DFT results

Q: What does DFT (r2SCAN) give for a (001)-oriented film of SnZnO₃ (~12 Å thick, outermost O replaced by S)?
A: The electron affinity (EA) is 5.56 eV.

Task: estimate the RPBE+U result for the 9R-ZnS (112̄0) surface in R3m (film thickness 7.7 Å).
Answer: electron affinity (EA) 3.33 eV
When ZnS (zincblende, F-43m) is measured, the electron affinity is 3.9 eV.

Task: estimate the WC result for the GaPO₄ (100) surface in I4̄ (film thickness 4.9 Å).
Answer: electron affinity (EA) 5.16 eV

Task: estimate the MS2 result for the Li₂O (111) surface in Fm3̄m (film thickness 13.2 Å).
Answer: electron affinity (EA) 0.84 eV

Task: estimate the DFT (PBEsol) result for the AgPS₃ (010) surface in C2/m (film thickness 6.7 Å).
Answer: electron affinity (EA) 3.92 eV

Q: What does DFT (PBE) give for the Ga₃PAs₂ (010) surface in Imm2 (film thickness 12.0 Å)?
A: The electron affinity (EA) is 3.95 eV.

Q: What does DFT (PBEsol) give for the GeSiO₄ (010) surface in P2₁/c (film thickness 10.9 Å)?
A: The electron affinity (EA) is 5.67 eV.

Task: estimate the LAK result for the Pb₂SeTe (112̄0) surface in R3̄m (film thickness 8.9 Å).
Answer: electron affinity (EA) 3.56 eV

Task: estimate the DFT (PBEsol) result for the Ba₂PCl (112̄0) surface in R3̄m (film thickness 4.6 Å).
Answer: electron affinity (EA) 1.61 eV

Q: What does DFT (PBEsol) give for the (010) surface of Li2ZnGeO4 in C2/m (7.3 Å film)?
A: The electron affinity (EA) is 3.59 eV.

Task: estimate the DFT (PBE) result for the (11-20) surface of ScYAlN3 in P3m1 (7.9 Å film).
Answer: electron affinity (EA) 2.39 eV

Q: What does DFT (PBE) give for the (110) surface of AlN in F-43m (7.8 Å film)?
A: The electron affinity (EA) is 3.18 eV.
As measured, AlN (P63mc) has an electron affinity of 1.9 eV.

Q: What does DFT (PBEsol) give for the GaIn₂PAs₂ (010) surface in Cm (film thickness 6.2 Å)?
A: The electron affinity (EA) is 4.67 eV.

Task: estimate the DFT (r2SCAN) result for the (100) surface of MgHg3ZnTe5 in Imm2 (6.8 Å film).
Answer: electron affinity (EA) 3.88 eV

Task: estimate the DFT-LDA result for a freestanding sheet of BN in P6̄m2 (number of layers: 4) (remark: doubtful).
Answer: electron affinity (EA) 1.95 eV
In the lab, BN (cubic, F-43m) shows an electron affinity of -0.3 eV.

Task: estimate the DFT (PBE) result for the Al₃In₂AsSb₄ (112̄0) surface in R3m (film thickness 4.4 Å).
Answer: electron affinity (EA) 3.71 eV

Q: What does HSEsol give for the 2H-InCuO₂ (112̄0) surface in P6₃/mmc (film thickness 8.4 Å)?
A: The electron affinity (EA) is 4.11 eV.

Q: What does HSE06@PBE give for the Ge₄S₂SeTe (010) surface in Cm (film thickness 9.9 Å)?
A: The electron affinity (EA) is 3.87 eV.

Task: estimate the DFT (r2SCAN) result for the (100) surface of CdSb2 in Pna21 (5.7 Å film).
Answer: electron affinity (EA) 3.45 eV

Q: What does DFT (PBE) give for a freestanding sheet of BiSbSeTe₂?
A: The electron affinity (EA) is 4.52 eV.

Task: estimate the DFT (PBEsol) result for the (10-10) surface of TiSiC2 in P63mc (5.6 Å film).
Answer: electron affinity (EA) 4.28 eV

Q: What does DFT (PBE) give for the Zn₂MgO₃ (112̄0) surface in P3m1 (film thickness 8.2 Å)?
A: The electron affinity (EA) is 3.96 eV.

Q: What does HSE03 give for the Bi₂O₂S (100) surface in I4/mmm (film thickness 7.6 Å)?
A: The electron affinity (EA) is 3.07 eV.

Task: estimate the DFT (PBEsol) result for the tetragonal InTlSe₂ (101) surface in I4/mcm (film thickness 7.8 Å).
Answer: electron affinity (EA) 3.65 eV